{"compound": "O vacancy near the interface of amorphous HfO2 on monolayer WSe2", "system": "distance to interface 1 = 6.3 Å, in a-HfO2, Hf coordination number 3", "method": "HISS", "remark": "one site in one model; shallow levels aren't counted; a nearby site is lower; a lower state of another sort isn't counted; includes a wider rearrangement of the stack; a lower structure may be missing", "stable charge across the gap of monolayer WSe2 [e]": 2}
{"compound": "O vacancy near the interface of amorphous Al2O3 on monolayer WSe2", "system": "distance to interface 1 = 1.7 Å, in a-Al2O3, Al coordination number 3", "method": "r2SCAN+rVV10", "remark": "one site in one model; shallow levels aren't counted", "stable charge across the gap of monolayer WSe2 [e]": 0.00}